Simulation summary

We ran r2SCAN on wurtzite AlN with C on 4.17% of the anion sites and O on 4.17% of the anion sites (stress-free, Al48C2N44O2 cell) and found that its clamped static relative permittivity perpendicular to the c axis is 7.98 and its static dielectric constant along c at fixed strain is 9.62.

We ran r²SCAN+rVV10 on wurtzite AlN with Ca on 16.7% of the cation sites and Hf on 16.7% of the cation sites ((0001) film at +2% biaxial strain, one quasi-random Al32Ca8Hf8N48 cell) (remark: not checked against measurements) and found that its clamped static relative permittivity perpendicular to the c axis is 10.00 and its static dielectric constant along c at fixed strain is 13.11.